## anorpiment (As2S3) [P-1], Cl on S's site, site 2i at 0.31 0.78 0.62
r2SCAN+rVV10 with HSE06 band edges results
transition level above valence band (+1/0): 1.11 eV
transition level below conduction band (+1/0): 1.53 eV
transition level above valence band (0/-1): 1.44 eV
transition level below conduction band (0/-1): 1.20 eV

## alumotantite (TaAlO4), point defect V(Ta), at the allowed chemical potentials that minimize its formation energy
r2SCAN with HSE06 band edges results
formation energy with Fermi level in mid gap: 5.88 eV

## cuprite (Cu2O), Na(Cu)–Zn(Cu)
HSE06 hybrid DFT results
remark: shallow levels aren't counted
highest stable charge: 1 e
lowest stable charge: -1 e

## Sc0.492Y0.508N [Fm-3m], random alloy
r2SCAN meta-GGA results
volume: 13.1 Å³/atom

## La2Mn2O3Se2 [I4/mmm], (103) surface, ending in half a plane of MnO over Se
r2SCAN meta-GGA results
surface energy: 0.78 J/m2

## InAu3Sr2Ge4(001) surface [P-4m2], a half layer of Sr termination above Ge
r2SCAN meta-GGA results
work function: 2.63 eV

## SrNaBO3(001) surface [P21/c], Na termination above O
r2SCAN meta-GGA results
filled surface states above valence top: 0.14 eV
tensile surface stress averaged over directions: 0.3 N/m

## NiBiTeO6 [P-31c]
r2SCAN+U results
site moments (Bi): -0.04 μB
site moments (Ni): 1.37 μB
site moments (O): -0.06 μB

## vacancy-ordered double perovskite Cs2PtCl6 [Fm-3m], (331) surface, ending in 2 Cl over CsCl
r2SCAN+rVV10 results
outer atoms move out from slab middle (Cl): -0.04 Å

## Ca3(PO4)2 [R-3m]
r2SCAN meta-GGA results
energy above hull: 15 meV/atom
cohesive energy: 5.87 eV/atom
density: 3.48 g/cm³
observed: density = 3.462 g/cm³ (γ (tuite structure), synthetic, directly measured density); Ca3(PO4)2 (phase not stated): cohesive energy = 7278 kJ/mol (298 K, enthalpy of atomisation at 298.15 K)

## TaCuRb2Se4 [Fddd], point defect W(Ta)
r2SCAN+rVV10 with HSE06 band edges results
unpaired electrons (charge +1): 0.00
unpaired electrons (charge 0): 1
unpaired electrons (charge -1): 2

## 4H-SiC [P63mc], Ge(Si)–V(Si)
HSE06 hybrid DFT results
remark: Ge_Si–v_Si can rearrange into a lower defect; v_Si can rearrange into a lower defect
binding energy (positive if they attract) (Ge_Si(0) + v_Si(-1) → Ge_Si–v_Si(-1)): -0.05 eV
binding energy (positive if they attract) (Ge_Si(0) + v_Si(-2) → Ge_Si–v_Si(-2)): -0.03 eV
binding energy (positive if they attract) (Ge_Si(0) + v_Si(-3) → Ge_Si–v_Si(-3)): -0.07 eV

## TiAl3 [I4/mmm], (001) surface, ending in Al over Ti and, on the other side, ending in 2 Al over TiAl, 2 Al and TiAl
r2SCAN meta-GGA results
mean surface energy: 1.76 J/m²
mean tensile surface stress averaged over directions: 0.3 N/m

## MgBiO3(001) surface [P21/c], O termination above O and 2 Bi, from the bulk band edges
HSE06 hybrid DFT results
ionization potential: 5.22 eV

## AlInSb2 [R3m], point defect Sb(i)
r2SCAN+rVV10 with HSE06 band edges results
transition level above valence band (+1/0): 0.33 eV
transition level below conduction band (+1/0): 0.83 eV
transition level above valence band (0/-1): 0.56 eV
transition level below conduction band (0/-1): 0.60 eV

## PtMgSr(101) surface [Pnma], SrPt termination above Sr
r2SCAN meta-GGA results
work function: 2.60 eV

## Ca3SbBO3 [P63/mmc], point defect Li(Ca), 4f (1/3, 2/3, z) with z = 0.61
r2SCAN with HSE06 band edges results
remark: further charges may be stable
emission width at 300 K (electron capture at charge 0): 0.42 eV

## RuScGe2(010) surface [Pbam], 2 Ge termination above 2 Sc and, on the other side, 2 Ge termination above ScGe2
r2SCAN meta-GGA results
mean surface energy: 1.55 J/m²
mean tensile surface stress averaged over directions: 0.9 N/m

## Si2N2O [Cmc21], C on N's site next to C on N's site
HSE06 hybrid DFT results
remark: shallow levels aren't counted
highest stable charge: 2 e
lowest stable charge: -2 e

## ZnSiAsP [I212121], point defect Nb(Si)
r2SCAN with HSE06 band edges results
unpaired electrons (charge +1): 0.00
unpaired electrons (charge 0): 1
unpaired electrons (charge -1): 2

## monoclinic ZrO2 [P21/c], Ca(Zr)–F(i)
HSE06 hybrid DFT results
remark: Ca_Zr–F_i(-1) can rearrange into a lower defect; the host may rearrange around Ca_Zr–F_i(-1); Ca_Zr–F_i can rearrange into a lower defect
metastable transition level above valence band (-1/-2): 2.36 eV
metastable transition level below conduction band (-1/-2): 2.85 eV

## Al2S3(110) surface [I41/amd], a half layer of Al3S6 termination above Al, from the bulk band edges
HSE06 hybrid DFT results
ionization potential: 6.89 eV

## K4B10O19H4 [C2/c], point defect Be(B), Wyckoff position 8f (0.04, 0.34, 0.83)
r2SCAN with HSE06 band edges results
remark: further charges may be stable
unpaired electrons (charge 0): 1
unpaired electrons (charge -1): 0.00

## Al2InP3(101) surface [Cc], P termination above InAl2P, from the bulk band edges
r2SCAN meta-GGA results
ionization potential: 5.77 eV

## Ca2CoWO6 [P21/c], (010) surface, ending in O over O, from the bulk band edges
r2SCAN+U results
electron affinity: 3.47 eV

## CuCsS4 [P212121], point defect N(S), Wyck. 4a, frac. coords. 0.15 0.36 0.85
r2SCAN+rVV10 with HSE06 band edges results
transition level above valence band (+1/0): 0.70 eV
transition level below conduction band (+1/0): 2.15 eV
transition level above valence band (0/-1): 1.64 eV
transition level below conduction band (0/-1): 1.21 eV

## Ca4PtZn3 [Pmm2], (001) surface, ending in Ca over Pt
r2SCAN meta-GGA results
work function: 2.60 eV

## In3Sc2YTe6(10-1) surface [C2/m], 2 Te termination above Te
r2SCAN+rVV10 results
surface energy: 0.41 J/m2

## Mg2.625Sn0.375N2 [Ia-3], random solid solution
r2SCAN meta-GGA results
mixing energy: 66.8 meV/atom
interaction parameter: 1.018 eV per shared site
density: 3.48 g/cm³
volume above Vegard's law: 0.3 %

## CoPt3 [Pm-3m], neutral Co vacancy, Co-rich
r2SCAN meta-GGA results
unrelaxed formation energy: 1.04 eV
change of net moment: -3.4 μB

## ZnMg2N2(001) surface [I4/mmm], Mg termination above N
r2SCAN meta-GGA results
tensile surface stress averaged over directions: 3.0 N/m

## α-CaF2, La(Ca)–O(F)
HSE06 hybrid DFT results
remark: the host may rearrange around La_Ca–O_F(-2); shallow levels aren't counted
lowest stable charge: -2 e